Calculated properties

| Formula | Symmetry | Case | Method | Remark | Result |
|---|---|---|---|---|---|
| Ag3NpO4 | No. 69 | - | GGA-PBEsol | - | largest spin moment on one atom 1.512 μB |
| TaMnIr2 | No. 123 | 120° spin spiral | DFT-LDA | - | largest spin moment on one atom 1.736 μB |
| V3Se4 | P-1 | +2.25% uniaxial strain along [100], other dimensions held | HSE | doubtful | largest spin moment on one atom 1.942 μB |
| NaSr2Fe2N3 | C2/c | -1.5% uniaxial strain along [100] | r²SCAN | - | largest spin moment on one atom 2.717 μB; energy relative to the unstrained cell 0.656 meV/atom; uniaxial stress, positive in tension -0.819 GPa |
| BaMnOsO6 | P312 | - | HSEsol | - | largest spin moment on one atom 2.876 μB |
| VAlO3 | No. 194 | uudd state | GGA-PBEsol | - | largest spin moment on one atom 1.850 μB; energy relative to the parallel start 0.055 meV per V atom; density of states within about 0.4 eV of the Fermi level 0.532 states/eV per atom |
| CrAlF6 | No. 123 | P4/mmm configuration, 33% heteroatomic pairs | r2SCAN+rVV10 | - | largest spin moment on one atom 2.494 μB; energy relative to the Fm-3m order 22.52 meV/atom |
| FeVP2O8F2 | P-1 | - | GAM | - | largest spin moment on one atom 4.114 μB |